Computed values

Crystal, Symmetry, System, Method, Remark, Result
alpha-silver gallium oxide, -, "+1.6% uniaxial strain along [0001], other dimensions held", WC, -, mean electron effective mass 0.29 m_e
NiPd4In, Cmmm, -, vdW-DF-cx, -, density of states within about 0.2 eV of the Fermi level 0.935 states/eV per atom; spin polarisation near the Fermi level -44.33 %; largest spin moment on one atom 0.484 μB
orthorhombic BeSiN2, Pna21, -0.5% biaxial strain in the (010) plane, DD-r2SCANH, -, calculated band gap 7.44 eV
Mg2Y2Rh4SnSi3, P-1, P-1 order with 42% unlike pairs, hybrid DFT (HSE06), doubtful: it includes the strain energy of another functional's geometry, energy relative to the Cm order -6.022 meV/atom